Crystal  Symmetry  Theory  V/N [Å^3/atom]
Ta3Al  #223  r²SCAN  17